Simulation summary

[r²SCAN] AlCu8Zn2 in No. 12: colour CIELAB (L*) = 90, colour CIELAB (a*) = 5, colour CIELAB (b*) = 31, colour CIELAB (C*) = 32
[r²SCAN] MgAg9Ga2 in P4/mmm: colour CIELAB (L*) = 94, colour CIELAB (a*) = -2, colour CIELAB (b*) = 19, colour CIELAB (C*) = 19
[r²SCAN] VW5Al2 in P-4m2: colour CIELAB (L*) = 80, colour CIELAB (a*) = -1, colour CIELAB (b*) = 1, colour CIELAB (C*) = 1
[r²SCAN] PdRh3Sc4 in No. 166: colour CIELAB (L*) = 73, colour CIELAB (a*) = 7, colour CIELAB (b*) = 22, colour CIELAB (C*) = 23
[r²SCAN] Ti3NbAu2C2 in P3m1: colour CIELAB (L*) = 75, colour CIELAB (a*) = -1, colour CIELAB (b*) = 0.00, colour CIELAB (C*) = 1
[r²SCAN] Al2Au3PdZr2 in No. 156: colour CIELAB (L*) = 75, colour CIELAB (a*) = 0.00, colour CIELAB (b*) = -3, colour CIELAB (C*) = 3
[r²SCAN] C2CoEr in No. 38: colour CIELAB (L*) = 66, colour CIELAB (a*) = 5, colour CIELAB (b*) = -5, colour CIELAB (C*) = 7
[r²SCAN] Hf2Pt9Bi in P4/mmm: colour CIELAB (L*) = 80, colour CIELAB (a*) = 1, colour CIELAB (b*) = -1, colour CIELAB (C*) = 1